First-principles data

At the DFT-PBEsol level, Ga4 Pd1 Rh2 Y1 (R-3m, No. 166) shows a bulk modulus B of 124 GPa.
According to DFT-r2SCAN, Ga2 O2 Sc1 Y5 (Amm2, No. 38) has a bulk modulus B of 85 GPa.
At the SevenNet-l3i5 (machine-learned potential) level, Nb2 O6 Sc1 (P2_1/c, No. 14) shows a bulk modulus B of 186 GPa.
According to DFT-PBEsol, Hf8C2N3 (C2/m) has a bulk modulus B of 203 GPa.